DFT results

Crystal; Space group; Functional; Remark; Result
NbFePbSrO6; #216; PBEsol+DMFT; not the ground state; "maximum long-time d-shell magnetic moment in the paramagnetic phase 4.671 Bohr magnetons; max. instantaneous d moment 4.702 Bohr magnetons"
La4TeSe3At4; #8; r2SCAN+D3(BJ); -; calculated VBM–CBM gap 2.3 eV
Ca3MoO6; C2/m; r2SCAN; doubtful; hole eff. mass (directional harmonic avg.) 4.715 m₀
MgV2Rh3; P4/mmm; HSE06; -; volume per atom 14 Å³/atom
hexagonal Pd2Ge; -; rSCAN; -; volume per atom 15 Å³/atom
CdSr2AsSb; #36; PBEsol; -; CBM effective mass 0.09 m₀
NaIF2; #194; PET-MAD-S 1.6+D3(BJ) (machine-learned potential); without LO-TO splitting; highest Γ-point phonon frequency 476 cm-1
PdZrGeSi; #31; PBEsol+DMFT; -; "maximum long-time d-shell magnetic moment in the paramagnetic phase 0.025 Bohr magnetons; max. instantaneous d moment 0.765 Bohr magnetons; quasiparticle mass enhancement factor m*/mb 1.005"